crystal; symmetry; system; theory; result
NiPd2Fe; P4/mmm; +2% biaxial strain in the (001) plane; HSE03; "density of states within about 0.2 eV of the Fermi energy 0.526 states/eV per atom; degree of spin polarisation around EF -60.58 %; largest local magnetic moment (spin contribution) 3.692 μ_B"
La₄RhZn₃; Pmm2; -; vdW-DF-cx; density of states within about 0.2 eV of the Fermi energy 0.951 states/eV per atom
Ta₂Se; P4/nmm; -3% biaxial strain in the (001) plane; r2SCAN+D3(BJ); "density of states within about 0.2 eV of the Fermi energy 0.696 states/eV per atom; ⟨σ∥⟩ (tension positive) -11.10 GPa"
Sc₃TiSn₂N₂; P3m1; +1.6% biaxial strain in the (0001) plane, other dimensions held; LDA; density of states within about 0.2 eV of the Fermi energy 0.430 states/eV per atom
Ti2TaVN2; P4mm; -; MS1; density of states within about 0.2 eV of the Fermi energy 0.469 states/eV per atom
RhPt₃Pd₂; P4/mmm; -; TPSS; density of states within about 0.2 eV of the Fermi energy 1.871 states/eV per atom
Ni₂PtAl₃; P3m1; -; r2SCAN+SOC; density of states within about 0.2 eV of the Fermi energy 0.461 states/eV per atom
Re; P6₃/mmc; -; HSEsol; "density of states within about 0.2 eV of the Fermi energy 0.529 states/eV per atom; ⟨vF⟩ 6.985 10⁵ m/s"
WC; I41/amd; on the lattice of WB; PBEsol; density of states within about 0.2 eV of the Fermi energy 0.406 states/eV per atom
CaCuOS; P6₃mc; -; r2SCAN; density of states within about 0.2 eV of the Fermi energy 0.740 states/eV per atom
ZrNbVN3; Imm2; -1.6% biaxial strain in the (001) plane; PBEsol; "density of states within about 0.2 eV of the Fermi energy 0.515 states/eV per atom; degree of spin polarisation around EF 6.05 %; largest local magnetic moment (spin contribution) 0.218 μ_B; E(ε) − E(0) 7.709 meV atom⁻¹; ⟨σ∥⟩ (tension positive) -7.909 GPa"
NbMo₅N₃; P3m1; -; PBEsol; density of states within about 0.2 eV of the Fermi energy 0.551 states/eV per atom